Simulation summary

3R-tantalum diselenide [R3m], 2D form, 4 layers by DFT (LDA) => average DOS within approximately ±0.2 eV of the Fermi level 0.763 states/eV per atom